Computed values

| compound | system | functional | remark | result |
|---|---|---|---|---|
| a free-standing (111) film of 6 cation layers cut from monoclinic (P21/c) ZrO2 | bare, doped with 2 Al for Zr and 1 O vacancy per 49 Å² cell, dopants in the middle layers | r2SCAN on r2SCAN+rVV10 geometries | not checked against measurements | solution energy relative to corundum and monoclinic ZrO$_2$ 1.531 eV per Al; size of the change in the vacuum-level discontinuity caused by doping 0.40 eV |
| a free-standing (110) film of 6 cation layers cut from rutile (P42/mnm) TiO2 | 2×1 cell, bare, doped with 1 Al for Ti and 1 interstitial H per 38 Å² cell, dopants in the second cation layer | PBEsol on r2SCAN+rVV10 geometries | not checked against measurements | solution energy (taking up corundum and H2O and giving off rutile TiO2) -0.115 eV per Al; doping-induced change in the vacuum level difference (dopant-side surface minus opposite surface) 0.09 eV |
| free-standing (111) slab of polar orthorhombic (Pca21) HfO$_2$ with 6 cation layers | polar axis c, 1×2 cell, with 2 × (OH⁻ added on the positive face and H⁺ added on the negative face), doped with 2 Al for Hf and 1 O vacancy per 90 Å² cell, dopants in the outermost cation layer at the polarization's positive face | r2SCAN on r2SCAN+rVV10 geometries | not checked against measurements; includes a lasting rearrangement of the host | solution energy relative to corundum and monoclinic HfO$_2$ 0.271 eV per Al |
| isolated slab of 6 cation layers cut parallel to the (100) plane of β-Ga$_2$O$_3$ (space group C2/m) | indexed on a 12.2 × 3.0 × 5.8 Å cell, 2×1 cell, bare, doped with 1 Al for Ga per 35 Å² cell, dopants in the second cation layer | r2SCAN on r2SCAN+rVV10 geometries | not checked against measurements | solution energy (taking up corundum and giving off β-Ga2O3) 0.078 eV per Al; doping-induced change in the vacuum level difference (dopant-side surface minus opposite surface) 0.00 eV |